Calculated properties

| formula | system | functional | C-C bond length of the newly formed bond in the product [angstrom] |
|---|---|---|---|
| otherwise H-covered 4H-SiC(000-1) | reaction C2H4(g) → C2H4* (addition to dangling bonds; one C atom bonds to the bare site) at a bare C atom, a neighbouring C bears H, 0.98 nm² cell | r2SCAN+rVV10 | 1.58 |